First-principles data

HSE06 gives a titanium-for-hafnium substitution next to an aluminum-for-hafnium substitution in polar orthorhombic hafnium oxide (Pca21, no. 29) a total spin moment for q = 0 of 1 μ_B, a total spin moment for q = -1 of 0 μ_B, a total spin moment for q = -2 of 1 μ_B and a total spin moment for q = -3 of 2 μ_B.